First-principles data

Calculations on CaCuGa<sub>3</sub> (I4mm, tetragonal) with r²SCAN, from the optical spectrum yield a Drude plasma frequency of 6.49 eV. With PBEsol, from the optical spectrum, we obtain for InWO3 (Pm-3m) (wavelength: 633, thickness: 10) a Drude plasma frequency of 5.16 eV. Calculations on Ac<sub>2</sub>Ba<sub>5</sub>Nb<sub>16</sub>O<sub>40</sub> (Pm, monoclinic) (wavelength: 555, thickness: 200) with r²SCAN, from the optical spectrum yield a Drude plasma frequency of 2.16 eV. With r²SCAN, from the optical spectrum, we obtain for Au<sub>2</sub>GeInLi<sub>4</sub> (P-4m2, tetragonal) a Drude plasma frequency of 6.07 eV. Calculations on BaPb<sub>3</sub>Zn (Pm-3m, cubic) with r²SCAN, from the optical spectrum yield a Drude plasma frequency of 5.21 eV. With r²SCAN, from the optical spectrum, we obtain for CaPd<sub>2</sub>Zn<sub>3</sub> (P6/mmm, hexagonal) a Drude plasma frequency of 6.14 eV. Calculations on Au<sub>9</sub>Y (P4/m, tetragonal) with r²SCAN, from the optical spectrum yield a Drude plasma frequency of 5.37 eV. Calculations on LiPtCd2 (Fm-3m) with r²SCAN, from the optical spectrum yield a Drude plasma frequency of 7.73 eV. With r²SCAN+D4, from the optical spectrum, we obtain for zirconium tritelluride (P2<sub>1</sub>/m, monoclinic) a Drude plasma frequency of 3.12 eV. With r²SCAN, from the optical spectrum, we obtain for GaNTh (Cmcm, orthorhombic) (wavelength: 1064, thickness: 10) a Drude plasma frequency of 3.97 eV. With r²SCAN, from the optical spectrum, we obtain for C<sub>5</sub>Ta<sub>2</sub>Zr<sub>3</sub> (R-3m, rhombohedral) a Drude plasma frequency of 5.16 eV. With r²SCAN, from the optical spectrum, we obtain for As<sub>4</sub>Rh<sub>6</sub>Sr (P-6m2, hexagonal) a Drude plasma frequency of 3.02 eV.